Simulation summary

formula; case; functional; remark; result
CH₃OH* dissociation to CH₃* + OH* on Rh(111) with 1.3 acac/nm² preadsorbed; 1.57 nm² cell, acac: acetylacetonate; harmonic transition-state theory on optB88-vdW//rev-vdW-DF2; the same calculation in rev-vdW-DF2 missed its lab check on clean surfaces' barriers; "log10 of the forward rate constant in s⁻¹ at 200 °C -6.6; log10 of the forward rate constant in s⁻¹ at 300 °C -3.2; log10 of the forward rate constant in s⁻¹ at 400 °C -0.7; log10 of the reverse rate constant in s⁻¹ at 300 °C, per site at unit coverages -3.9; log10(sr) at 300 °C, with sr the reactive sticking coefficient without blocking by the layer -12.4"
elementary step Ir(cyclo[C(CH₂)CHCHCHCH])(CHD)* → Ir(CHD)* + cyclo[C(CH₂)CHCHCHCH]* over Ir(111); chd: 1,3-cyclohexadiene; harmonic transition-state theory on rev-vdW-DF2; "this method missed its lab check on barriers; an adsorbate's ring lies on the surface, and has nearly left its metal"; "log10 of the forward rate constant in s⁻¹ at 200 °C 10.1; log10 of the forward rate constant in s⁻¹ at 300 °C 10.7; log10 of the forward rate constant in s⁻¹ at 400 °C 11.1"
CFO(ads) → CF(ads) + O(ads) on Ru(0001) at an O precoverage of 9.8 nm⁻²; 1.02 nm² cell; harmonic transition-state theory on r2SCAN+rVV10//rev-vdW-DF2; "the same calculation in rev-vdW-DF2 missed its lab check on clean surfaces' barriers; the barrier may be too high, as the path starts above the reactants' lowest state; the layer rearranges into a higher form than its reference, and a lower one may exist"; "log10 of the forward rate constant in s⁻¹ at 200 °C -5.1; log10 of the forward rate constant in s⁻¹ at 300 °C -2.0; log10 of the forward rate constant in s⁻¹ at 400 °C 0.3; log10 of the reverse rate constant in s⁻¹ at 300 °C, per site at unit coverages -1.3"